Computed values

HSE06 gives Zn₃Be₃S₂Se₄ (#8) a computed energy gap of 3.5 eV.
PBEsol gives ZrNbN2 (Pmma) a softest optical mode frequency at q = 0 (negative if unstable) of 151.1 cm^-1, an electron-phonon coupling constant λ of 0.472 and an electronic mean free path at T = 300 K of 5.069 nm.